Simulation summary

According to PET-MAD-S 1.6 (machine-learned potential), Sn substituting for Sb in AgCdSb in F-43m (1 in 8) has an energy of substitution of 0.07 eV.
At the PBE level, a Mn_W center in ordered W0.5Mo0.5GeSi in P4mm, No. 99 (1 in 4) shows an energy of substitution of 0.37 eV.
According to LDA, a C_B center in AlB2-type yttrium diboride (under -1% of biaxial strain in the (0001) plane, 1 in 16) (remark: doubtful: it includes the strain energy of another functional's geometry) has an energy of substitution of 0.56 eV.
At the PBEsol level, B substituting for C in CrMoCN in P-6m2 (1 in 8) shows an energy of substitution of 0.26 eV.
At the PBE level, As substituting for Si in PdNiGeSi in Pmn21 (1 in 8) shows an energy of substitution of 0.64 eV.
At the PBE+D3(BJ) level, V substituting for Sn in TiSnS4 in P3m1 (1 in 4) (remark: doubtful) shows an energy of substitution of -0.72 eV.
According to PBEsol, Se substituting for As (next to 3 Al and 1 Ga) in Ga2AlAs3 in P3m1 (1 in 12) (remark: doubtful) has an energy of substitution of 0.19 eV.
According to SevenNet-0 (machine-learned potential), I substituting for S in NbPbS2 in P63/mmc (1 in 16) has an energy of substitution of 1.11 eV.
According to MACE-MPA-0 (machine-learned potential), a Cl_Se center (site 2 of 6) in MgCd4ZnSe6 in Pm, No. 6 (1 in 12) has an energy of substitution of 0.00 eV.
At the PBEsol level, an Ag_Sn center in ordered Sn0.5Ge0.5O2 in P-42_1m, No. 113 (1 in 4) shows an energy of substitution of 6.21 eV.
According to PBE, a Li_Ge center in a sheet of GeTiO3 (1 in 6) (remark: doubtful: it includes the strain energy of another functional's geometry) has an energy of substitution of -0.89 eV.
According to r2SCAN, a Sb_Se center in ordered HgTe0.75Se0.25 in P-43m, No. 215 (1 in 4) (remark: doubtful) has an energy of substitution of 0.87 eV.
At the r2SCAN+rVV10 level, a Ta_Ti center in TiSiO4 (titanium orthosilicate) in Cmmm, No. 65 (1 in 4) (remark: doubtful: it includes the strain energy of another functional's geometry) shows an energy of substitution of 1.07 eV.
At the rSCAN level, a Ta_W center in ordered W0.5Mo0.5O3 in Cmcm, No. 63 (1 in 4) (remark: doubtful: it includes the strain energy of another functional's geometry) shows an energy of substitution of -0.62 eV.
According to PBEsol, a C_N center (site 2 of 2) in beta-tin(IV) nitride (1 in 16) has an energy of substitution of 2.86 eV.
At the r2SCAN level, an O_P center (site 3 of 3) in ordered Ta0.25Nb0.75As0.25P0.75 in Cm, No. 8 (1 in 9) shows an energy of substitution of -0.26 eV.